Simulation summary

When WMo3Te8 [P-6m2] (-3% uniaxial strain along [11-20], other dimensions held) is calculated with rVV10, the mean distance to the nearest neighbour is 2.749 Å, the shortest distance from Te to its first shell of neighbours is 2.747 Å and the longest distance from Te to its first shell of neighbours is 2.771 Å.
When CdSnO₂ [I4mm, #107] (at the lattice parameters of MgSnO₂) is calculated with PBE+D3(BJ), the theoretical band gap is 0.8 eV.
We ran PBEsol on Pt2Co3Ni3 [P4mm] (on the lattice of Fe2Co3Ni3) and found that its magnetic moment is 0.9 μB/atom.
When trigonal elemental selenium (under uniaxial strain of -3% in the [1-100] direction) is calculated with PBE+D3(BJ), the mean transverse strain is 0.788 %.
We ran SevenNet-l3i5 (machine-learned potential) on Ti₃Mn₃Sn₂ [P-6m2, #187] and found that its elastic constant C11 is 117.4 GPa, its elastic constant C12 is 68.06 GPa, its elastic constant C13 is 73.98 GPa, its elastic constant C33 is 168.0 GPa and its elastic constant C44 is -24.48 GPa.
We ran PBEsol on Zn3S2Se [P3m1] (+2% biaxial strain in the (0001) plane) and found that its volume is 21 Å³/atom.
We ran PET-OMat-S (machine-learned potential) on Au₄PbGeP₄ [Amm2, #38] ((010) plane strained biaxially by +1.5%) and found that its energy relative to the unstrained cell is 6.348 meV/atom and its mean in-plane stress, positive in tension is 3.193 GPa.
We ran PBE+U on EuIr₁₂B₆ [R-3m, #166] and found that its lattice constant a is 10.30 Å and its lattice constant c is 8.222 Å.
We ran vdW-DF-cx on GaAl₂BSb₄ [Pmm2, #25] (remark: doubtful: the gap is so narrow that the bands may be crossed or inverted) and found that its theoretical smallest direct gap is 0.128 eV.
We ran PBE on Ba₂FeTaO₆ (barium iron tantalate) [P4/mmm, #123] (remark: not the ground state) and found that its density of states within about 0.2 eV of the Fermi level is 0.240 states/eV per atom, its spin polarisation near the Fermi level is -51.78 % and its largest spin moment on one atom is 3.275 μB.
When Tl₂BiAsSnS₆ [P3, #143] is calculated with PBE0@PBE, the theoretical smallest direct gap is 2.147 eV.
We ran SevenNet-0 (machine-learned potential) on ordered In₀.₅Al₀.₅N [P3m1, #156] and found that its volume is 13 Å³/atom.